DFT results

| Crystal | Case | Method | Remark | Result |
|---|---|---|---|---|
| Si dangling bond (backed by two Si and one Ge) with N in place of the Si near the interface of HfO2/SiO2 on Si0.75Ge0.25(001) strained to Si | 0.5 Å from interface 1 into the Si0.75Ge0.25, whose upper (001) face abuts SiO2 | HISS | one site in one model; not checked against measurements | passivation reaction energy (negative if exothermic) exchanging atoms with N2 molecules and Si (Fermi level at mid-gap of Si0.75Ge0.25) 0.01 eV |
| C vacancy with 4 N in place of 4 Si beside it near the interface of SiO2 on the polar faces of 4H-SiC | depth 3.8 Å in the 4H-SiC, SiO2 on Si-face (0001), interface 1 | HSE06 | one site in one model; includes a wider rearrangement of the stack; not checked against measurements | passivation reaction energy (negative if exothermic) exchanging atoms with N2 molecules and Si (Fermi level at mid-gap of 4H-SiC) 7.67 eV |